Simulation summary

rhombohedral MoAgAsS in R3m
functional: DFT-HSE06
calculated minimum direct energy gap: 1.58 eV

tetragonal Zn<sub>2</sub>InAsN<sub>4</sub> in I-4
functional: DFT-HSE06
calculated minimum direct energy gap: 2.17 eV